First-principles data

The (001) surface of RhCo (space group I41/amd) (12.9 Å film) was studied in r²SCAN, where its average DOS within approximately ±0.2 eV of the Fermi level equals 0.791 states/eV per atom, its spin polarization near E_F equals -47.91 % and its highest spin magnetic moment among all atomic sites equals 2.270 μ_B.
Within SCAN+rVV10, MgCoO3 (space group R-3) (remark: doubtful: it includes the strain energy of another functional's geometry) is found to have a heat of formation of -1.98 eV/atom.